Pt2Al (Pmma), r2SCAN structure, axes b < c < a by LAK => mean Fermi velocity v<sub>F</sub> 3.80 ×10⁵ m/s
a-InGaZnO<sub>4</sub>, Ga atom (bonded to 4 O; to 5 O without the defect; 2.29 Å from the defect) at an O vacancy (charge +2; the missing O was bonded to 1 In, 1 Ga and 1 Zn; nearest metals In at 2.1 Å, Ga at 2.3 Å, Zn at 2.4 Å, In at 3.0 Å and In at 3.4 Å) by r2SCAN (remark: such values missed their lab check; a learned potential made the glass) => C_Q(⁷¹Ga) 26.8 MHz, EFG tensor asymmetry 0.45
reaction Ta((CH3)3CN)(N(CH3)2)3(g) + 2 SiH2I2(g) → TaSi2(s) + CH3C(CH2)CH3(g) + 2 CH3NCH2(g) + 2 HCN(g) + 7/2 H2(g) + 4 HI(g) by optB88-vdW//rev-vdW-DF2 (remark: this method missed its lab check, putting depositions too far uphill) => reaction energy from total electronic energies 9.54 eV, Gibbs free energy change at 200 °C for gaseous reactants and products each at 1 bar 2.04 eV, Gibbs free energy change at 300 °C for gaseous reactants and products each at 1 bar 0.74 eV, Gibbs free energy change at 400 °C for gaseous reactants and products each at 1 bar -0.57 eV
Si, point defect Sc<sub>Si</sub>, charge +1, atom: Si with 3 Si at 2.32 to 2.46 Å and 1 Sc at 2.57 Å, 2.5 Å from the defect by r2SCAN ΔSCF (remark: such values missed their lab check; one k-point can split like atoms by about 0.3 eV; the frozen core may make Si's shifts 10 to 20% too large) => Si 2p core-electron binding energy shift (ΔCEBE) relative to the pristine lattice -0.42 eV, initial-state Si 2p binding-energy shift with respect to the pristine crystal -0.23 eV, screening contribution to the Si 2p binding-energy shift with respect to the pristine crystal -0.19 eV
interstitial H<sub>2</sub> in an amorphous In–Ga–Zn oxide with atomic ratio In:Ga:Zn = 1:1:2, average over sites adjacent to voids by HISS + transition-state theory with r2SCAN prefactors (remark: a learned potential made the glass; not checked against measurements) => log10(Γ/s⁻¹) of the minimum-barrier H<sub>2</sub> → H(metal) + hydroxyl transition, q = 0, T = 100 °C 4.7, log10(Γ/s⁻¹) of the minimum-barrier H<sub>2</sub> → H(metal) + hydroxyl transition, q = 0, T = 250 °C 6.7, log10(Γ/s⁻¹) of the minimum-barrier H<sub>2</sub> → H(metal) + hydroxyl transition, q = 0, T = 400 °C 7.8
HF adsorbed on AlN(10-10) carrying a single OH on every top-layer Al and a single H on every top-layer N, 1.08 intact molecules per nm² by r2SCAN+rVV10 (remark: the surface is metastable, as it has a lower form) => smallest H-acceptor separation among adsorbate-donated F-H···O hydrogen bonds 1.37 angstrom, largest change in fluorine-hydrogen bond length on adsorption 0.099 angstrom
gas-phase dissociative electron attachment e⁻ + PH2(OEt) → PH2⁻ + OEt by CCSD(T)//ωB97X-D3(BJ) (remark: not checked against measurements; a structure keeps a stray imaginary mode) => thermochemical threshold E<sub>th</sub>(0 K) 2.17 eV
gaseous CF2ClI, name: chlorodifluoroiodomethane by ωB97M-V//ωB97X-D3(BJ) => I 5p contribution to the hole orbital after ionisation without geometry relaxation 91 %, Cl 3p contribution to the hole orbital after ionisation without geometry relaxation 8 %, hole-orbital RMS radius (vertical ionisation) 1.7 angstrom
bare Cu(111), reaction Hf(NMe2)4 → C8H23HfN4* + H* (by C-H scission; Hf(NMe2)4 = tetrakis(dimethylamido)hafnium) at a full inhibitor layer of butanethiol (bound by BuSH → C4H9S* + ½ H2; 6.1 per nm²), 1.48 nm² cell, gas at 10 Pa by transition-state theory on rev-vdW-DF2//r2SCAN+rVV10 (remark: not checked against measurements; a surface atom is drawn up, over an unknown barrier; from a constrained structure, not a true saddle; with estimated vibrations) => log10 k<sub>fwd</sub> (k<sub>fwd</sub> in s⁻¹, adsorbed reactant) at 250 °C -27.9
gas-phase ion-pair process e⁻ + GeH(SiH<sub>3</sub>) → GeH⁺ + SiH<sub>3</sub>⁻ + e⁻ by ωB97M-V//ωB97X-D3(BJ) (remark: not checked against measurements) => thermochemical threshold E<sub>th</sub>(0 K) 8.66 eV
layered hexagonal (held flat) Ga0.75Sc0.25N with compensating vacancies on 2.08% of the cation sites and compensating vacancies on 2.08% of the N sites, stress-free, Ga<sub>35</sub>Sc<sub>12</sub>N<sub>47</sub> SQS supercell, one configuration by PBEsol (remark: not checked against measurements) => energy referenced to the wurtzite polymorph 227.6 meV per formula unit
an adlayer of CO on Mo/N-terminated β-Mo2N(001), 1.08 nm² cell by r2SCAN+rVV10//rev-vdW-DF2 (remark: not checked against measurements) => ΔE<sub>ads</sub> per adsorbate (mean, 0.9 nm^-2, negative = exothermic) -2.15 eV, ΔE<sub>ads</sub> per adsorbate (mean, 3.7 nm^-2, negative = exothermic) -2.09 eV, ΔE<sub>ads</sub> per adsorbate (mean, 5.6 nm^-2, negative = exothermic) -1.93 eV, ΔE<sub>ads</sub> per adsorbate (mean, 9.3 nm^-2, negative = exothermic) -1.72 eV, ΔE<sub>ads</sub> per adsorbate (mean, 11.1 nm^-2, negative = exothermic) -1.65 eV, ΔE<sub>ads</sub> per adsorbate (mean, 12.0 nm^-2, negative = exothermic) -1.55 eV
a-Si<sub>2</sub>N<sub>2</sub>O (NH<sub>2</sub>: 1.7 nm⁻², OH: 3.4 nm⁻², NH: 3.4 nm⁻²), Si2H6 adsorbed, 1.18 nm² supercell, gas pressure 10 Pa by transition-state theory on r2SCAN+rVV10 (remark: not checked against measurements; one patch of a glass that a learned potential made; the slab has a lower form) => log10 θ<sub>eq</sub> of the intact molecule at 250 °C, neglecting reactions -7.8
the gas-phase insertion RhCl3 + SiH2 → Rh(SiH2Cl)Cl2 by ωB97X-D3(BJ) (remark: a ground state's spin is unsure) => entropy of the singlet transition state for step 2 of 2 relative to the separated reactants at 298 K and 1 bar -164.8 J/(mol K), ΔZPVE (TS minus isolated reactants, singlet PES, step 2 of 2) 17.4 kJ/mol
gas-phase silylation CoCp2 + SiH4 → Co(SiH3)Cp + CpH by ωB97M-V//ωB97X-D3(BJ) (remark: not checked against measurements; the saddle lies below the separated products; part of the path wasn't followed, so the barrier may be higher) => ΔH‡ (298 K, doublet path, vs. separated reactants) 132.0 kJ/mol
(0001) face of beta-Si<sub>3</sub>N<sub>4</sub> bearing 6.0 NH<sub>2</sub> and 6.0 NH species per square nanometre, C atom (bonded to 2 H, C and Al; one of 3 alike) of intact adsorbed AlEt3, adsorbed at an areal density of 0.67/nm² by PBEsol ΔSCF on r2SCAN+rVV10 geometries (remark: its lab check passed, but had no case like this) => C 1s binding energy (referenced to the vacuum level of the adsorbate-free surface, calibrated to one measured line) 287.10 eV